Computed values

With RPBE, we obtain for an isolated Zr adatom at the A-type step (square microfacet) of Al(111) (remark: the same calculation in r2SCAN+rVV10 missed its lab check on metal adatoms; the adatom is metastable, as it's lower once it enters or rearranges the surface) an adsorption energy at the step's foot, from the free atom (negative if bound) of -5.024 eV.